* a free-standing (001) film of 6 cation layers cut from polar orthorhombic (Pca21) ZrO2, polar axis c, with 3 H2O taken up on each face per 27 Å² cell, faces named by its polarization as cut: r2SCAN+rVV10 (remark: not checked against measurements; the film left that phase as it relaxed, and what it became depends on the search) mean bond length of O bound to 3 cations (at the polarization's negative face) 2.10 Å, mean Bader charge of O bound to 3 cations (at the polarization's negative face) -1.30 e, mean bond length of OH bound to 2 cations (at the polarization's negative face) 2.19 Å, mean Bader charge of OH bound to 2 cations (at the polarization's negative face) -0.70 e, mean Bader charge of H2O bound to no cations (at the polarization's negative face) -0.02 e
* a free-standing (101) film of 2 cation layers cut from tetragonal (P42/nmc) HfO2, indexed on a 3.6 × 3.6 × 5.2 Å cell, bare: r2SCAN+rVV10 (remark: not checked against measurements) mean bond length of O bound to 3 cations (at the surface) 2.21 Å, mean Bader charge of O bound to 3 cations (at the surface) -1.35 e, mean bond length of O bound to 4 cations (at the surface) 2.17 Å, mean Bader charge of O bound to 4 cations (at the surface) -1.32 e
* a free-standing (-111) film of 5 cation layers cut from monoclinic (P21/c) Hf0.5Zr0.5O2, Hf and Zr in alternate planes, with 5 H2O taken up on each face per 44 Å² cell: r2SCAN+rVV10 (remark: not checked against measurements; some molecules are loosely bound and turn easily; sensitive to the arrangement of H) mean bond length of O bound to 3 cations (at the face with the lower vacuum level) 2.12 Å, mean Bader charge of O bound to 3 cations (at the face with the lower vacuum level) -1.31 e, mean bond length of O bound to 4 cations (at the face with the lower vacuum level) 2.18 Å, mean Bader charge of O bound to 4 cations (at the face with the lower vacuum level) -1.35 e, mean bond length of OH bound to 1 cation (at the face with the lower vacuum level) 2.20 Å, mean Bader charge of OH bound to 1 cation (at the face with the lower vacuum level) -0.70 e